1. SiO2 on the polar planes of SiC (4H polytype), Si atom (bonded to 1 H at 1.46 Å, 2 O at 1.63 to 1.67 Å and 1 C at 1.91 Å; bonded to the added H; 1.2 Å into the amorphous SiO2 from the interface at the C face (000-1) of 4H-SiC) at interstitial H (charge -1; 1.7 Å into the amorphous SiO2 from the interface at the C face (000-1) of 4H-SiC) in a stack: PBEsol ΔSCF on HSE06 geometries (remark: atoms' shifts narrowly missed their lab check; one small model of the interface; atoms move off their sites; the frozen core made Si's shifts 12% too large in test molecules; includes this model's interface dipole) Si 2p XPS peak shift toward higher binding energy relative to the mean line inside defect-free 4H-SiC 0.28 eV, Si 2p initial-state shift with respect to the average binding energy in the interior of the 4H-SiC without the defect -0.52 eV, final-state (FS) part of the silicon 2p photoemission line shift from the interior average of the 4H-SiC in the absence of the defect 0.80 eV
2. gas-phase ligand exchange Al(CH3)2Cl + Al(CH3)2Cl → Al(CH3)Cl2 + Al(CH3)3: collision-limit rate theory on CCSD(T)//ωB97X-D3(BJ) (remark: not checked against measurements; no saddle was found, and the real rate may be far lower) upper bound on log10 k_HPL at 100 °C (k in cm³/molecule/s) -12.2, upper bound on log10 k_HPL at 200 °C (k in cm³/molecule/s) -11.7, upper bound on log10 k_HPL at 300 °C (k in cm³/molecule/s) -11.3, upper bound on log10 k_HPL at 400 °C (k in cm³/molecule/s) -11.1
3. single Co adatom on bare CoSi2(111), ending in a Si-Co-Si trilayer: r²SCAN+rVV10 (remark: this method missed its lab check on barriers) activation energy for adatom hopping along the easiest direction 1.720 eV
4. gaseous Si(OEt)4, name: tetraethoxysilane (TEOS): binary-encounter-Bethe (BEB) theory on Hartree-Fock orbitals with an ωB97M-V threshold (remark: not checked against measurements) electron-impact ionisation rate coefficient for Maxwellian electrons at kT = 2 eV 3.4e-16 m³/s, electron-impact ionisation rate coefficient for Maxwellian electrons at kT = 3 eV 3.5e-15 m³/s, electron-impact ionisation rate coefficient for Maxwellian electrons at kT = 5 eV 2.8e-14 m³/s, electron-impact ionisation rate coefficient for Maxwellian electrons at kT = 10 eV 1.7e-13 m³/s
5. hydrogen-free silicon oxycarbide glass with 9 atomic percent carbon (simulated as Si42C10O64), one CO molecule, limiting constriction of one cell, 10 Si/1 C/9 O ring, centered 2.35 Å from the closest atom of the pristine network, guest–host d_min = 2.55 Å for C···O: r²SCAN on r²SCAN+rVV10 geometries (remark: not checked against measurements; the glass is a bond-switching model; for the intact gas, which may also react with the glass) overall permeation barrier along the optimal minimum-energy path (MEP) through the glass, referenced to the isolated gas species 0.73 eV, diffusion activation energy ED (maximum along the most favourable pathway through the glass, measured from the most stable site) 0.85 eV
6. H/Si(110) at a coverage of one H on every top-layer Si atom, etch step (*Si)(*SiH)2Si(OH) + H2O(g) + H2O(g) → (*Si)(*SiH)Si(OH)2 + *SiH2 + H2O(g) (H2O breaking the Si-Si chain bond, with a second H2O as the proton's relay), 1.25 nm² surface cell: transition-state theory on RPBE//r²SCAN+rVV10 (remark: r2SCAN+rVV10 missed its lab check on barriers; a lower path may exist) base-10 logarithm of the first-order rate constant in s⁻¹ for reaction of the adsorbed reactant at 25 °C -34.2, base-10 logarithm of the first-order rate constant in s⁻¹ for reaction of the adsorbed reactant at 250 °C -14.9
7. t-phase ZrO2 (space group P42/nmc), film constrained in plane to the (111) net of the polar phase, biaxially strained by -2%, in its own energetically favored orientation: HSE06 on r²SCAN+rVV10 geometries (remark: not checked against measurements) calculated Eg 5.69 eV
8. gaseous MoCl3(NMe2)2: PBE0-D3(BJ) electric dipole moment 5.96 D, highest occupied molecular orbital (HOMO) energy -6.58 eV, calculated HOMO/LUMO gap, ΔEH-L 3.15 eV, ZPE correction to the electronic energy 441.5 kJ mol⁻¹, S°(298 K) 540 J/(mol K), strongest IR band position (harmonic) 3022 1/cm
9. trivalent silicon defect bonded to three oxygen atoms near the SiO2/Si(001) interface in model 3, 3.6 Å into the amorphous SiO2 from interface 2, total charge 0, reaction: Si• + NH3 → Si-NH2 + H: HSE06 (remark: one path at one site in one model; the bonds that change differ from those named; the products have a lower arrangement; not checked against measurements) ETS − EFS 0.41 eV
10. an extra Si atom in amorphous Ru37Ta37N26, relaxed from the largest voids, mean over sites: r2SCAN (remark: not checked against measurements; a learned potential made the glass) dissolution energy relative to bulk Si 0.57 eV
11. scission of surface-bound CHCHCHC into surface-bound CHCHC and CH on Rh(111): r²SCAN+rVV10//rev-vdW-DF2 (remark: not checked against measurements; the slab's lower magnetic state isn't used) surface reaction energy ΔE, each adsorbate in its own cell -0.09 eV
12. 4-atom Ni cluster on the bare m-HfO2(-111) surface, lowest-energy structure found, unreacted with the surface: rev-vdW-DF2 (remark: the same calculation in r2SCAN+rVV10 missed its lab check; the program warned about an electronic state) per-atom atomization energy of the supported cluster, to free atoms and the bare surface 3.30 eV